CaMgRb2I6 (space group Pm) by r2SCAN+rVV10 -> mean first-shell distance at the Rb site 3.741 Å